Q: What does rev-vdW-DF2 give for CH3CHCH2 adsorbed on Mo(321)?
A: The ΔZPE_ads is -0.04 eV, the q_Bader(ads) is -0.64 e, the ΔΦ upon adsorption (1 adsorbate per 1.11 nm²) is -0.44 eV and the largest harmonic frequency of the adsorbed species is 3029 cm^-1.

Q: What does rev-vdW-DF2 give for CH3OH surface species on an WSi2(112) slab (tetragonal, Si-terminated)?
A: The ΔZPE_ads is 0.05 eV, the q_Bader(ads) is -0.04 e, the ΔΦ upon adsorption (1 adsorbate per 1.24 nm²) is -0.83 eV and the largest harmonic frequency of the adsorbed species is 3465 cm^-1.

Q: What does rev-vdW-DF2 give for CH3NH2* on the Si-terminated hexagonal MoSi2(10-11) surface?
A: The ΔZPE_ads is 0.09 eV, the q_Bader(ads) is -0.03 e, the ΔΦ upon adsorption (1 adsorbate per 1.07 nm²) is -0.92 eV and the largest harmonic frequency of the adsorbed species is 3308 cm^-1.

Task: estimate the rev-vdW-DF2 result for Ti(N(CH3)2)4 adsorbed on Si/Ti-terminated C54-TiSi2(131) (axes a < b < c) (remark: some starts fell apart, so it may be short-lived).
Answer: ΔZPE_ads 0.16 eV, q_Bader(ads) -0.61 e, ΔΦ upon adsorption (1 adsorbate per 1.84 nm²) -0.90 eV and largest harmonic frequency of the adsorbed species 3089 cm^-1

Q: What does rev-vdW-DF2 give for Al(C2H5)3 adsorbed on Al/Rh-terminated RhAl(110)?
A: The ΔZPE_ads is 0 eV, the q_Bader(ads) is 0.27 e, the ΔΦ upon adsorption (1 adsorbate per 1.01 nm²) is -0.46 eV and the largest harmonic frequency of the adsorbed species is 2990 cm^-1.

Q: What does rev-vdW-DF2 give for Nb(CH3O)5 adspecies on the Si termination of NbSi2(10-12)?
A: The ΔZPE_ads is 0.08 eV, the q_Bader(ads) is -1.70 e, the ΔΦ upon adsorption (1 adsorbate per 2.05 nm²) is -0.97 eV and the largest harmonic frequency of the adsorbed species is 3057 cm^-1.

Q: What does rev-vdW-DF2 give for IrCp(CO)2 adsorbed on Ir(111)?
A: The ΔZPE_ads is -0.05 eV, the q_Bader(ads) is -0.19 e, the ΔΦ upon adsorption (1 adsorbate per 1.61 nm²) is -0.41 eV and the largest harmonic frequency of the adsorbed species is 3087 cm^-1.

Task: estimate the rev-vdW-DF2 result for the ring species CH2CH2CH2CH2CH2 adsorbed on TiSi(210) with Si as the outermost layer (b axis shortest, a axis longest).
Answer: ΔZPE_ads -0.02 eV, q_Bader(ads) -0.07 e, ΔΦ upon adsorption (1 adsorbate per 0.97 nm²) -0.42 eV and largest harmonic frequency of the adsorbed species 3005 cm^-1

Task: estimate the rev-vdW-DF2 result for adsorbed SiCl2 on Ru(0001).
Answer: ΔZPE_ads 0.04 eV, q_Bader(ads) 0.09 e, ΔΦ upon adsorption (1 adsorbate per 1.02 nm²) 0.12 eV and largest harmonic frequency of the adsorbed species 549 cm^-1

Q: What does rev-vdW-DF2 give for N2 adsorbed on Co(0001)?
A: The ΔZPE_ads is 0.06 eV, the q_Bader(ads) is -0.26 e, the ΔΦ upon adsorption (1 adsorbate per 0.85 nm²) is 0.06 eV and the largest harmonic frequency of the adsorbed species is 2126 cm^-1.

Task: estimate the rev-vdW-DF2 result for CH2CCH2 adspecies on the Si termination of NiSi2(111).
Answer: ΔZPE_ads 0.09 eV, q_Bader(ads) -1.77 e, ΔΦ upon adsorption (1 adsorbate per 1.15 nm²) -0.32 eV and largest harmonic frequency of the adsorbed species 2989 cm^-1

Task: estimate the rev-vdW-DF2 result for adsorbed HCp on the (110) surface of NiAl terminated by both aluminum and nickel.
Answer: ΔZPE_ads 0.01 eV, q_Bader(ads) -0.63 e, ΔΦ upon adsorption (1 adsorbate per 0.94 nm²) -0.93 eV and largest harmonic frequency of the adsorbed species 3074 cm^-1

Task: estimate the rev-vdW-DF2 result for SiCl2F2 adspecies on the Si termination of CoSi2(111).
Answer: ΔZPE_ads 0.02 eV, q_Bader(ads) -0.04 e, ΔΦ upon adsorption (1 adsorbate per 1.12 nm²) 0.04 eV and largest harmonic frequency of the adsorbed species 943 cm^-1

Q: What does rev-vdW-DF2 give for atomic Cl adsorbed on Ni/Si-terminated NiSi(111)?
A: The ΔZPE_ads is 0.03 eV, the q_Bader(ads) is -0.73 e, the ΔΦ upon adsorption (1 adsorbate per 1.16 nm²) is 0.16 eV and the largest harmonic frequency of the adsorbed species is 321 cm^-1.

Task: estimate the rev-vdW-DF2 result for CH3CHCH2 adsorbed on W(110).
Answer: ΔZPE_ads -0.05 eV, q_Bader(ads) -0.82 e, ΔΦ upon adsorption (1 adsorbate per 1.14 nm²) -0.52 eV and largest harmonic frequency of the adsorbed species 3007 cm^-1

Task: estimate the rev-vdW-DF2 result for Al(Me-amd)(C2H5)2 adsorbed on Al-terminated θ-CuAl2(001) (Me-amd: N,N'-dimethylacetamidinate).
Answer: ΔZPE_ads 0.03 eV, q_Bader(ads) -1.67 e, ΔΦ upon adsorption (1 adsorbate per 1.83 nm²) -0.21 eV and largest harmonic frequency of the adsorbed species 3003 cm^-1

Q: What does rev-vdW-DF2 give for TaCp(CO)4 adsorbed on Al-terminated Al3Ta(110)?
A: The ΔZPE_ads is -0.07 eV, the q_Bader(ads) is -2.01 e, the ΔΦ upon adsorption (1 adsorbate per 1.86 nm²) is -0.33 eV and the largest harmonic frequency of the adsorbed species is 3156 cm^-1.

Q: What does rev-vdW-DF2 give for MoO2Cl adspecies on the Si termination of Mo3Si(110)?
A: The ΔZPE_ads is 0.04 eV, the q_Bader(ads) is -1.82 e, the ΔΦ upon adsorption (1 adsorbate per 1.35 nm²) is 0.63 eV and the largest harmonic frequency of the adsorbed species is 637 cm^-1.

Task: estimate the rev-vdW-DF2 result for cyclo[C(CH3)(SiI3)CHCHCHCH] on the Si termination of PtSi(011) (axis setting b < a < c).
Answer: ΔZPE_ads 0.01 eV, q_Bader(ads) -1.04 e, ΔΦ upon adsorption (1 adsorbate per 1.58 nm²) -0.25 eV and largest harmonic frequency of the adsorbed species 3111 cm^-1

Task: estimate the rev-vdW-DF2 result for cyclo[CH2CH2CH2CH2CH2] adsorbed on Mo/N-terminated β-Mo2N(001).
Answer: ΔZPE_ads -0.06 eV, q_Bader(ads) -0.05 e, ΔΦ upon adsorption (1 adsorbate per 1.08 nm²) -0.63 eV and largest harmonic frequency of the adsorbed species 3003 cm^-1